{"formula": "ordered BiSbSe0.5S1.5Te", "case": "neutral S on the Sb site (3-fold site) in a sheet, 20-atom supercell", "xc": "PBE", "remark": "doubtful", "work function [eV]": 5.58}
{"formula": "tungsten molybdenum silicide (W2MoSi6)", "sg": "#21", "case": "(001) facet, 19.8 Å slab", "xc": "r²SCAN", "work function [eV]": 4.16}
{"formula": "B2 ScAg(110) surface", "case": "9.6 Å slab", "xc": "PBEsol", "work function [eV]": 3.67}
{"formula": "hcp Y", "sg": "P63/mmc", "case": "(10-10) surface, 6.2 Å film", "observed": "Y (hcp, P63/mmc): work function = 3.1 eV (polycrystal)", "xc": "PBEsol", "work function [eV]": 3.27}
{"formula": "titanium monosilicide (TiSi)", "sg": "#65", "case": "(010) facet, 4.1 Å slab", "xc": "LDA", "work function [eV]": 3.90}
{"formula": "elemental iron (Fe)", "sg": "#225", "case": "(001) facet, 8.5 Å slab", "observed": "Fe (bcc, Im-3m): work function = 4.68 eV (single crystal, (001) face)", "xc": "PBEsol", "remark": "doubtful", "work function [eV]": 5.02}
{"formula": "Ge3C(100) surface", "sg": "#115", "case": "16.3 Å slab", "xc": "PBEsol", "work function [eV]": 4.40}
{"formula": "cobalt hafnium silicide (Co2HfSi2)", "sg": "#139", "case": "(100) facet, 5.5 Å slab", "xc": "PBE", "work function [eV]": 4.59}
{"formula": "indium monobismuthide (InBi)", "sg": "#129", "case": "(001) facet, 19.5 Å slab", "xc": "PBEsol", "work function [eV]": 4.34}
{"formula": "zirconium tantalum carbide (ZrTaC2)", "sg": "#123", "case": "(110) facet, 6.9 Å slab", "xc": "LDA", "work function [eV]": 3.53}
{"formula": "C11b Zr2Pd(100) surface", "case": "5.0 Å slab", "xc": "r²SCAN", "remark": "doubtful: the cell's symmetry or starting geometry may have kept it from a lower structure", "work function [eV]": 3.62}
{"formula": "VPt2", "case": "(001) film, about 13 Å thick, with Ni for the outermost Pt", "xc": "rev-vdW-DF2", "remark": "doubtful", "work function [eV]": 5.01}